First-principles data

When SnSi4C5 (space group Cm) is calculated with DFT-r2SCAN (remark: doubtful: it includes the strain energy of another functional's geometry), the formation energy is -0.09 eV/atom.

When GaIn$_{3}$N$_{3}$As (space group P3m1, no. 156) is calculated with PET-OMat-S (machine-learned potential), the formation energy is 0.10 eV/atom.

We ran r2SCAN+D3(BJ) on a sheet of Ga$_{2}$TeSe (space group Cm, no. 8) (1 monolayer) and found that its formation energy is -0.47 eV/atom.

When WNbS$_{4}$ (space group Cm, no. 8) is calculated with DFT (LDA) (remark: doubtful: it includes the strain energy of another functional's geometry), the formation energy is -1.14 eV/atom.

When NbTiSr$_{2}$O$_{6}$ (space group P4/mmm, no. 123) is calculated with SevenNet-0 (machine-learned potential), the formation energy is -2.99 eV/atom.

When CdZnO2 (space group P3m1) is calculated with DFT-r2SCAN, the formation energy is -1.35 eV/atom.

We ran MACE-MPA-0 (machine-learned potential) on low-cristobalite aluminium orthophosphate and found that its formation energy is -2.84 eV/atom. In the lab, AlPO4 (phase not stated) shows a formation enthalpy of -2.9949 eV/atom (single crystal, 298 K).

When CuSrBaO$_{3}$ (space group Imm2, no. 44) is calculated with SevenNet-0 (machine-learned potential), the formation energy is -2.03 eV/atom.

When Pb$_{6}$SrBa (space group Fm$\bar{3}$m, no. 225) is calculated with PBE+D3(BJ), the formation energy is -0.40 eV/atom.

We ran DFT-PBEsol on SnHf3O8 (space group Immm) (remark: doubtful: it includes the strain energy of another functional's geometry) and found that its formation energy is -3.15 eV/atom.

When NbTaC$_{2}$ (space group C2/m, no. 12) is calculated with DFT-PBEsol, the formation energy is -0.67 eV/atom.

We ran PET-MAD-S 1.6 (machine-learned potential) on Al2Ga4P3As3 (space group P1) and found that its formation energy is -0.53 eV/atom.